DFT results

We ran HSE06 on Sc2AlSiSe4 (space group No. 164) and found that its formation energy per atom is -1.39 eV per atom.

We ran r2SCAN+rVV10 on RbSeS (space group P-1) and found that its formation energy per atom is -0.78 eV per atom.

We ran r2SCAN+rVV10 on Sn2(OH)Cl2F3 (space group No. 1) and found that its formation energy per atom is -1.89 eV per atom.

When beta-V2O5 (space group No. 11) is calculated with r2SCAN+U+rVV10, the formation energy per atom is -2.26 eV per atom. Measurements on V2O5 (Pmmn) find a formation enthalpy of -1562 kJ/mol (298 K).

We ran r2SCAN+rVV10 on MgMo2O6 (space group P42/mnm) and found that its formation energy per atom is -2.35 eV per atom.

We ran r²SCAN on Li8Hf3TiN8 (space group No. 156) and found that its formation energy per atom is -1.31 eV per atom.

When Hf4Ru5Si (space group P4/mmm) is calculated with r²SCAN, the formation energy per atom is -0.79 eV per atom.

When MgNi (space group No. 63) is calculated with r²SCAN, the formation energy per atom is 0.07 eV per atom.

When Ba2PtH2 (space group Pnma) (no spin) is calculated with r²SCAN, the formation energy per atom is -0.64 eV per atom.

When B1 ScSe is calculated with r²SCAN, the formation energy per atom is -1.80 eV per atom.

We ran r²SCAN on Ba6HfO8 (space group No. 225) and found that its formation energy per atom is -3.00 eV per atom.

When Hf15Ti7RuWO48 (space group No. 35) is calculated with r2SCANh, the formation energy per atom is -3.47 eV per atom.